DFT results

An O atom (bonded to 1 Ga and 3 Zn; 3.43 Å from the defect) at interstitial H (charge -1; as H on metal; nearest metals Zn at 1.7 Å, In at 1.9 Å, Zn at 2.6 Å, Zn at 3.4 Å and Ga at 3.4 Å) in amorphous InGaZnO4 was studied in LAK on r2SCAN geometries (remark: such values missed their lab check; a learned potential made the glass; usually not the lowest form at this charge), where its quadrupole coupling C_Q of ¹⁷O equals -1.96 MHz.
Within HSE06 on r2SCAN geometries, an O atom (bonded to 3 In; 3.79 Å from the defect) at an O vacancy holding one H (charge -1; as H on metal; the missing O was bonded to 3 In; nearest metals In at 2.1 Å, In at 2.4 Å, In at 2.5 Å, In at 3.2 Å and In at 3.6 Å) in amorphous In2O3 (remark: such values missed their lab check; a learned potential made the glass; it may ionize in a larger cell; metals trap two of the electrons, and in HSE06 such forms are almost never as stable as charge +1; includes a lasting rearrangement of the glass) is found to have a quadrupole coupling C_Q of ¹⁷O of 5.72 MHz.
An O atom (bonded to 4 In; 3.72 Å from the defect) at interstitial H (charge -1; as a hydroxyl; nearest metals Zn at 2.5 Å, In at 2.7 Å, In at 2.8 Å, Ga at 2.9 Å and Zn at 2.9 Å) in amorphous In-Ga-Zn oxide (In:Ga:Zn = 2:2:1) was studied in LAK on r2SCAN geometries (remark: such values missed their lab check; a learned potential made the glass; it may ionize in a larger cell; metals trap two of the electrons, and in HSE06 such forms are almost never as stable as charge +1; includes a lasting rearrangement of the glass), where its quadrupole coupling C_Q of ¹⁷O equals -1.57 MHz.
An O atom (bonded to 2 In and 1 Ga at 1.82 to 2.14 Å) in amorphous In-Ga-Zn-O (In:Ga:Zn = 3:2:1) (defect-free, melt-quenched sample 1) was studied in r2SCAN with semicore states (remark: such values missed their lab check; a learned potential made the glass), where its quadrupole coupling C_Q of ¹⁷O equals 5.10 MHz.
An O atom (bonded to 2 In, 1 Ga and 1 Zn; 2.86 Å from the defect) at interstitial H (charge +1; as a hydroxyl; nearest metals Ga at 2.4 Å, In at 2.5 Å, Zn at 2.6 Å, In at 2.6 Å and Zn at 3.0 Å) in amorphous In-Ga-Zn-O (In:Ga:Zn = 2:1:1) was studied in HSE06 on r2SCAN geometries (remark: such values missed their lab check; a learned potential made the glass), where its quadrupole coupling C_Q of ¹⁷O equals 2.36 MHz.
An O atom (bonded to 3 In and 1 Zn; 2.81 Å from the defect) at an O vacancy holding one H (charge -1; as H on metal; the missing O was bonded to 3 In and 1 Zn; nearest metals Zn at 1.6 Å, In at 2.1 Å, In at 2.2 Å, In at 3.6 Å and In at 3.7 Å) in amorphous In-Ga-Zn-O (In:Ga:Zn = 4:1:1) was studied in HSE06 on r2SCAN geometries (remark: such values missed their lab check; a learned potential made the glass; it may ionize in a larger cell; metals trap two of the electrons, and in HSE06 such forms are almost never as stable as charge +1; includes a lasting rearrangement of the glass), where its quadrupole coupling C_Q of ¹⁷O equals 4.61 MHz.
An O atom (bonded to 3 Ga; 3.01 Å from the defect) at an O vacancy holding one H (charge -1; as H on metal; the missing O was bonded to 3 Ga; nearest metals Ga at 1.6 Å, Ga at 1.6 Å, Ga at 2.1 Å, Ga at 3.3 Å and Ga at 3.4 Å) in amorphous Ga2O3 was studied in r2SCAN meta-GGA (remark: such values missed their lab check; a learned potential made the glass; metals trap two of the electrons, and in HSE06 such forms are almost never as stable as charge +1), where its quadrupole coupling C_Q of ¹⁷O equals 4.23 MHz and its field-gradient asymmetry η equals 0.25.
Within LAK on r2SCAN geometries, an O atom (neighbours In at 2.11 Å (which has 5 O), In at 2.14 Å (6 O), In at 2.18 Å (6 O), In at 2.31 Å (4 O); 2.59 Å from the defect) at an O vacancy (charge 0; the missing O was bonded to 4 In; nearest metals In at 1.9 Å, In at 2.0 Å, In at 2.6 Å, In at 2.6 Å and In at 3.6 Å) in amorphous In-Ga-Zn-O (In:Ga:Zn = 3:1:1) (remark: such values missed their lab check; a learned potential made the glass) is found to have a quadrupole coupling C_Q of ¹⁷O of -2.09 MHz and a field-gradient asymmetry η of 0.62.
An O atom (bonded to 1 In, 1 Ga and 1 Zn; 2.91 Å from the defect) at interstitial H (charge -1; as H on metal; nearest metals Zn at 1.7 Å, Zn at 2.1 Å, Ga at 2.5 Å, In at 3.2 Å and Zn at 3.4 Å) in amorphous In-Ga-Zn-O (In:Ga:Zn = 1:3:2) was studied in r2SCAN meta-GGA (remark: such values missed their lab check; a learned potential made the glass; usually not the lowest form at this charge), where its quadrupole coupling C_Q of ¹⁷O equals 5.56 MHz and its field-gradient asymmetry η equals 0.04.
Within r2SCAN meta-GGA, an O atom (bonded to 3 In and 1 Zn; 3.45 Å from the defect) at an O vacancy (charge 0; the missing O was bonded to 4 In; nearest metals In at 1.7 Å, In at 2.3 Å, In at 2.6 Å, In at 2.7 Å and Ga at 3.4 Å) in amorphous In-Ga-Zn-O (In:Ga:Zn = 10:1:1) (remark: such values missed their lab check; a learned potential made the glass; it may ionize in a larger cell) is found to have a quadrupole coupling C_Q of ¹⁷O of 3.77 MHz and a field-gradient asymmetry η of 0.55.
An O atom (bonded to 3 In; to 4 In without the defect; 2.81 Å from the defect) at an O vacancy (charge +2; the missing O was bonded to 3 In; nearest metals In at 2.2 Å, In at 2.3 Å, In at 2.3 Å, In at 3.6 Å and In at 3.6 Å) in a-InGaO (In:Ga = 3:1) was studied in LAK on r2SCAN geometries (remark: such values missed their lab check; a learned potential made the glass; the sign means little, as η is near 1), where its quadrupole coupling C_Q of ¹⁷O equals 3.55 MHz.
An O atom (bonded to 2 In and 2 Zn; 3.20 Å from the defect) at interstitial H (charge -1; as a hydroxyl; nearest metals Zn at 2.6 Å, In at 2.6 Å, Zn at 3.0 Å, In at 3.0 Å and In at 3.2 Å) in amorphous In-Ga-Zn-O (In:Ga:Zn = 5:1:3) was studied in LAK on r2SCAN geometries (remark: such values missed their lab check; a learned potential made the glass; it may ionize in a larger cell; metals trap two of the electrons, and in HSE06 such forms are almost never as stable as charge +1; includes a lasting rearrangement of the glass), where its quadrupole coupling C_Q of ¹⁷O equals 1.73 MHz.